DFT results

1. bare TiN(100) surface, reaction RuO4 → RuO3* + O* at a full inhibitor layer of 1-hexyne (bound by BuCCH → C6H9* + ½ H2; 5.6 per nm²), lateral cell area: 1.78 nm²: optB88-vdW//r2SCAN+rVV10 (remark: not checked against measurements; a surface atom is drawn up, over an unknown barrier; the inhibitors move aside, over an unknown barrier; the top may be a constrained point on the way into the layer; the top of the way in, as none of the reaction's own was located) ETS − E(separated reactants) -0.53 eV, inhibitor-induced shift in transition-state energy (inhibited minus uninhibited surface, each at its best site) 5.54 eV
2. bare Ru(0001) slab, reaction [C8H20NSi]* + HfCp(NMe2)3 → NMe2* + [C8H20NSi]Hf(C5H5)(NMe2)2* (HfCp(NMe2)3 = (cyclopentadienyl)tris(dimethylamido)hafnium) at a full inhibitor layer of butyl(dimethylamino)dimethylsilane (bound by SiMe2(nBu)(NMe2) → SiC8H20N* + ½ H2; 1.9 per nm²), lateral cell area: 1.57 nm²: r2SCAN+rVV10 (remark: not checked against measurements; from a constrained structure, not a true saddle) ETS − E(separated reactants) 2.14 eV, activation energy from the adsorbed state 2.92 eV